Simulation summary

crystal, symmetry, case, method, remark, result
SiC, P63mc, "P on C's site at the Si core of the basal 90° Shockley partial, 4H polytype, Burgers vector 1/3⟨1-100⟩, line along ⟨11-20⟩, glide plane (0001), core structure: glide set, with the double-period reconstruction, one defect per 12.3 Å of line", r2SCAN, this method missed its lab check in Si, "dislocation binding energy of the defect with charge +1, positive if attractive 1.65 eV"
adlayer of cod on Al/Cu-terminated η2-CuAl(001) (axes b < c < a), -, "1.23 nm² cell, cod: 1,5-cyclooctadiene", RPBE//rev-vdW-DF2, not checked against measurements; the surface itself rearranges, "average chemisorption or physisorption energy per adsorbate at 3.2 per nm², negative if bound 0.54 eV"
fluorinated m-HfO2(001) with 7.6 bridging F/nm², -, "C atom (bonded to 3 H and C; C-C 1.53 Å) of intact adsorbed ZnEt2, coverage = 0.95/nm2", PBEsol ΔSCF on r2SCAN+rVV10 geometries, "not checked against measurements; one of several forms of this termination; the surface is metastable, as it has a lower form", C 1s core-level shift (CLS) relative to C bonded to 3 H and C in gas-phase ZnEt2 -0.34 eV
amorphous Ta2O5 surface at a coverage of 4.7 OH per nm², -, "N atom (in C8H26HfN4; bonded to 2 C and Hf; one of 2 alike) of reacted Hf(NMe2)4 (turned into C8H26HfN4 (with H2 from the slab, on O)), coverage = 0.79/nm2", r2SCAN ΔSCF on r2SCAN+rVV10 geometries, "not checked against measurements; one small patch, and a learned potential made the glass; the surface is metastable, as it has a lower form; other products may be lower", N 1s binding energy shift relative to N bonded to 2 C and one Hf in gas-phase TDMAH -0.23 eV; initial-state contribution to the N 1s core-level shift relative to N bonded to 2 C and Hf in gas-phase Hf(NMe2)4 0.79 eV; final-state (FS) term of the N 1s CLS vs. N coordinated by 2 C and Hf in a free TDMAH molecule -1.02 eV
O diffusion along the [1-100] symmetric tilt boundary with a (11-21) boundary plane in hcp Ti, -, -, r2SCAN, this method missed its lab check, E(substitutional O) − E(most stable O state there) 2.30 eV; ΔE(O_i) relative to the most stable O state there 0.00 eV
"layered hexagonal Al0.67Sc0.33N alloyed with Mg and Si (8.33% and 8.33% of the cation sublattice, respectively), flat layers imposed", -, "stress-free, Al24Sc16Si4Mg4N48 SQS supercell, one configuration", r2SCAN+rVV10, -, effective number of nearest neighbors of Al 4.5; mean bond length around Al 1.971 Å; effective number of nearest neighbors of Sc 4.8; mean bond length around Sc 2.110 Å; effective number of nearest neighbors of Si 4.4; mean bond length around Si 1.863 Å
tetragonal ZnMgSe2, P-4m2, "As_i, atomically ordered alloy", r2SCAN+rVV10, the spin is unsure; a lower state may be missing; the guest may have taken a host atom's site, number of unpaired electrons (q = +3) 0.0; number of unpaired electrons (q = +2) 1; As local moment for q = +2 (PAW sphere) 0.35 μ_B
near-interface O interstitial in HfO2/Si(001), -, "0.6 Å into the Si from interface 2, the lower (001) face of Si against HfO2, bonded to 2 Si at charge 0, bonded to 1 Hf + 1 Si at charge -2", HSE06, one site in one model, "net spin magnetic moment in charge state 0 0.00 μ_B; length of the shortest bond formed by the O atom, with Si, charge state 0 1.620 Å; IAO charge of the O atom, charge state 0 -0.91 e"